Simulation summary

Calculations on NiRh3Ti4 (space group P4/mmm, tetragonal) with r²SCAN yield an average atomic basin volume of titanium from Bader analysis of 9.7 Å^3, an average atomic basin volume of nickel from Bader analysis of 16.4 Å^3 and an average atomic basin volume of rhodium from Bader analysis of 19.9 Å^3. Calculations on Ba2Mg2OSb2 (space group P63/mmc, hexagonal) with r2SCAN+rVV10 yield an average atomic basin volume of barium from Bader analysis of 28.4 Å^3, an average atomic basin volume of magnesium from Bader analysis of 7.0 Å^3, an average atomic basin volume of antimony from Bader analysis of 54.7 Å^3 and an average atomic basin volume of oxygen from Bader analysis of 17.8 Å^3.